{"compound": "TiN", "space_group": "Fm-3m", "system": "O trapped at a vacancy of N, O next to 6 Ti", "method": "PBEsol on rescaled r²SCAN geometries", "remark": "not checked against measurements", "binding energy of interstitial O to the vacancy (positive if they attract, without zero-point energy) [eV]": 6.57, "binding energy of interstitial O to the vacancy (positive if they attract, with zero-point energy from r2SCAN) [eV]": 6.63}